DFT results

- SiH2I adsorbed on Si-terminated MnP-type RhSi(011) (axes b < a < c) precovered with 12.6 Si per nm², 1.58 nm² cell: RPBE//rev-vdW-DF2 (remark: the same calculation in rev-vdW-DF2 missed its lab check on clean surfaces; the search may have missed a lower arrangement of the layer) formation energy w.r.t. SiH4(g) + HI(g) + H2(g) -0.89 eV, ΔΔE_ads vs. clean surface (positive = weaker binding) 0.57 eV
- Si_Hf near the o-phase Hf0.5Zr0.5O2(100)/amorphous SiO2 heterointerface, 4.5 Å into the orthorhombic Hf0.5Zr0.5O2 from interface 1, at a site bonded to 7 O, Fermi level at the VBM of orthorhombic Hf0.5Zr0.5O2, against Si and hcp Hf: HSE06 hybrid DFT (remark: one site in one model; a hybrid's energy for a metal is a doubtful reference; not checked against measurements) ΔHf (q = 0) 4.35 eV, ΔHf (q = -1) 9.53 eV, ΔHf (q = -2) 14.37 eV
- Zr(CH3O)(MeCp)2 adsorbed on Si-terminated ZrSi2(021) (axes c < a < b): r²SCAN+rVV10//rev-vdW-DF2 (remark: the same calculation in rev-vdW-DF2 missed its lab check) formation energy w.r.t. Zr(s) + CH4(g) + H2O(g) + H2(g) 10.31 eV
- CH2CHCH adsorbed on the Al/Cu-terminated (101) surface of θ-CuAl2: r²SCAN+rVV10//rev-vdW-DF2 (remark: the same calculation in rev-vdW-DF2 missed its lab check) formation energy (reference species: CH4(g), H2(g)) 3.42 eV
- HCOO on Ir(211) with 1.6 hfac nm⁻² preadsorbed, 1.82 nm² cell, hfac: hexafluoroacetylacetonate: rev-vdW-DF2 (remark: this method missed its lab check on clean surfaces) formation energy w.r.t. H2O(g) + CH4(g) + H2(g) 0.39 eV
- O interstitial near the amorphous HfO2/monolayer MoS2 interface, 0.4 Å into the monolayer MoS2 from interface 1, bonded to 3 Hf at charge +1, bonded to 3 Hf at charge -2, Fermi level at the VBM of monolayer MoS2, against O2 molecules: HSE06+D3(BJ) (remark: one site in one model; its depth differs with its charge; not checked against measurements) ΔHf (q = -1) 2.22 eV, ΔHf (q = -2) 2.89 eV
- CHOH adsorbed on Rh(211) precovered with 9.4 CO per nm², 1.07 nm² cell: r²SCAN+rVV10//rev-vdW-DF2 (remark: the same calculation in rev-vdW-DF2 missed its lab check on clean surfaces; the slab's lower magnetic state isn't used) formation energy w.r.t. CH4(g) + H2O(g) + H2(g) 1.25 eV
- interstitial O near the a-Al2O3/a-In3GaZn2O8 interface, 1.5 Å into the amorphous Al2O3 from interface 2, bonded to 2 O at charge +2, bonded to 2 Al + 1 Ga at charge -2, Fermi level at the VBM of amorphous In3GaZn2O8, against O2 molecules: HSE06 hybrid DFT (remark: one site in one model; its depth differs with its charge; not checked against measurements) ΔHf (q = +1) 0.12 eV